{"compound": "ZrSn3S6Se2", "space_group": "P3m1", "system": "P atom occupying a S lattice site (site 4 of 6), 1 in 18", "method": "HSE06+D3(BJ)", "substitution energy E_sub [eV]": 2.5}
{"compound": "pyrite-type tin(IV) oxide", "space_group": "Pa-3", "system": "Te atom occupying a Sn lattice site, 1 in 8", "method": "r²SCAN", "substitution energy E_sub [eV]": 3.3}